Within r²SCAN, Se substituting for P (site 2 of 5) in B6P5As (Cm) (1 in 10) is found to have a substitution energy of 2.51 eV. A neutral Al-site vacancy in Zn₇Al (C2/m, #12) (32-atom cell, Al-rich) was studied in BLYP (remark: doubtful), where its defect formation energy equals 0.60 eV.